DFT results

Task: estimate the r²SCAN result for an O atom (bonded to 1 In, 1 Ga and 1 Zn; 2.77 Å from the defect) at an O vacancy holding one H (charge -1; as H on metal; the missing O was bonded to 2 In, 1 Ga and 1 Zn; nearest metals Zn at 1.8 Å, In at 1.8 Å, Ga at 1.9 Å, In at 2.7 Å and Ga at 3.3 Å) in a-InGaZnO4 model prepared by cooling at 270 K/ps (remark: such values missed their lab check; a learned potential made the glass; it may ionize in a larger cell; metals trap two of the electrons, and in HSE06 such forms are almost never as stable as charge +1; includes a lasting rearrangement of the glass).
Answer: NQCC C_Q for ¹⁷O 5.41 MHz and η (EFG) 0.38

Task: estimate the LAK on r²SCAN geometries result for an O atom (bonded to 1 In, 2 Ga and 1 Zn; 3.59 Å from the defect) at an O vacancy (charge 0; the missing O was bonded to 1 In, 1 Ga and 1 Zn; nearest metals Zn at 1.7 Å, In at 2.0 Å, Ga at 2.6 Å, Zn at 3.2 Å and Ga at 3.6 Å) in amorphous multicomponent oxide with In, Ga and Zn cations in a mole ratio of 1:3:2 (remark: such values missed their lab check; a learned potential made the glass).
Answer: NQCC C_Q for ¹⁷O 2.38 MHz

Q: What does HSE06 on r²SCAN geometries give for an O atom (bonded to 2 In, 2 Ga and 1 Zn at 1.90 to 2.37 Å) in amorphous multicomponent oxide with In, Ga and Zn cations in a mole ratio of 2:2:1 (quenched sample no. 3, free of defects) (remark: such values missed their lab check; a learned potential made the glass)?
A: The NQCC C_Q for ¹⁷O is -2.40 MHz.

Q: What does r²SCAN give for an O atom (bonded to 2 In and 2 Zn; 2.31 Å from the defect) at an O vacancy (charge +2; the missing O was bonded to 3 In and 1 Zn; nearest metals Zn at 2.3 Å, In at 2.3 Å, In at 2.4 Å, In at 2.7 Å and Zn at 3.1 Å) in amorphous multicomponent oxide with In, Ga and Zn cations in a mole ratio of 10:1:1 (remark: such values missed their lab check; a learned potential made the glass)?
A: The NQCC C_Q for ¹⁷O is 1.11 MHz and the η (EFG) is 0.52.